Calculated properties

crystal & symmetry & method & result \\
\hline
Tl2HSBr & P4mm & r2SCAN & effective mass of electrons 0.29 m₀ \\
LaSi2TaO8 & I-4m2, tetragonal & B1WC & calculated smallest direct gap 4.570 eV \\